DFT results

With r2SCAN+U, we obtain for double perovskite Ba2NiMoO6 [Fm-3m] a magnetization M of 0.00 Bohr magnetons per atom.
Calculations on NbO4Sn [Cm, monoclinic] with r²SCAN yield a magnetization M of 0.00 Bohr magnetons per atom.
Calculations on CoNd2S [Cmcm, orthorhombic] with r²SCAN (remark: 4f moments left out) yield a magnetization M of 0.00 Bohr magnetons per atom.
Calculations on As3Sc4Se [Cmmm, orthorhombic] with r²SCAN yield a magnetization M of 0.00 Bohr magnetons per atom.
With r2SCAN+rVV10, we obtain for Cs2LiNbTe4 [Fddd, orthorhombic] a magnetization M of 0.00 Bohr magnetons per atom.
With r2SCAN+rVV10, we obtain for Na3AgO2 [Ibam] a magnetization M of 0.00 Bohr magnetons per atom.
Calculations on H2Sr2Te [P-3m1, trigonal] with optB86b-vdW yield a magnetization M of 0.00 Bohr magnetons per atom.
With r²SCAN, we obtain for Ca7N2Sb3 [I4/mmm, tetragonal] a magnetization M of 0.00 Bohr magnetons per atom.
Calculations on AlTc [P4/nmm, tetragonal] with r²SCAN yield a magnetization M of 0.00 Bohr magnetons per atom.
Calculations on CoK5O2Se [P4/mmm, tetragonal] with r2SCAN+rVV10 yield a magnetization M of 0.00 Bohr magnetons per atom.
With r2SCAN+rVV10, we obtain for Zr3AsTe3 [R3m] a magnetization M of 0.06 Bohr magnetons per atom.
With HSE, we obtain for wurtzite-stannite CdCu2Se4Si a magnetization M of 0.00 Bohr magnetons per atom.
Calculations on CuTiW [P4/nmm, tetragonal] with r²SCAN yield a magnetization M of 0.00 Bohr magnetons per atom.
Calculations on Bi2Te3 [Pnma] with r2SCAN+rVV10 yield a magnetization M of 0.00 Bohr magnetons per atom.
With r²SCAN, we obtain for CReV2 [P63/mmc, hexagonal] a magnetization M of 0.00 Bohr magnetons per atom.
With r2SCAN+D4, we obtain for GaS [R-3m] a magnetization M of 0.00 Bohr magnetons per atom.